DFT results

## PbBi16O19(SO3)7 (P1), (1-10) surface
r2SCAN results
surface formation energy: 0.3 J m⁻²